Calculated properties

formula	symmetry	system	method	result
CsNbTe₂	P6₃/mmc	-	DFT-r2SCAN	energy of formation -0.7 eV/atom
In₂AlAs₃	I4̄m2	Ge at the As position	r²SCAN+rVV10, against HSE06's band edges	defect's deepest level, from the nearer band edge 0.24 eV; defect's acceptor level, above the valence-band top 0.24 eV; defect's classical barrier to capture 1.64 eV; peak energy of the acceptor's emission 0.78 eV